First-principles data

[r²SCAN ΔSCF] baddeleyite-type hafnium oxide, pair made of substitutional Sc on the Hf site and Cu in an interstitial position, charge +2, atom: O with 1 Cu at 1.82 Å, 2 Hf at 2.16 to 2.22 Å and 1 Sc at 2.23 Å, 1.8 Å from the defect (remark: such values missed their lab check): initial-state contribution to the O 1s core-level shift relative to the same site in the perfect crystal = 1.62 eV
[PBEsol ΔSCF on r²SCAN+rVV10 geometries] (101) surface of α-cristobalite SiO2 with a single-silanol density of 4.9 nm⁻², surface O atom (bonded to H and Si, and to Fe of the adsorbate; level with the adsorbate-free surface's top heavy atom) beside the adsorbed product of the step O-Fe(C5H5)* + H2O → O-Fe(OH)* + CpH (earlier: FeCp2 binds at O-H and loses Cp as CpH), at a coverage of 0.61/nm² (remark: its lab check passed, but had no case like this; the product may have lower forms; less sure, as electrons probably drifted into a level that the hole pulls down): O 1s core-level binding energy (CLBE, from the surface's pre-adsorption vacuum level, aligned to one measured peak) = 539.29 eV, O 1s CLS relative to the substrate component = 1.35 eV